Computed values

ZrNbGe2Sb2 (P4mm) by rev-vdW-DF2 → ΔH_f -0.49 eV atom⁻¹
Sr2Al4Te5Se3 (#1) by DFT (r2SCAN) → ΔH_f -1.17 eV atom⁻¹